Computed values

Calculations on tetragonal Ga₂GeP₄Zn (I-42m, no. 121) with r2SCAN meta-GGA yield a magnetic moment per atom of 0.00 Bohr magnetons per atom.
Calculations on cubic indium monosulfide (InS) (Fm-3m, no. 225) with r2SCAN+rVV10 yield a magnetic moment per atom of 0.00 Bohr magnetons per atom.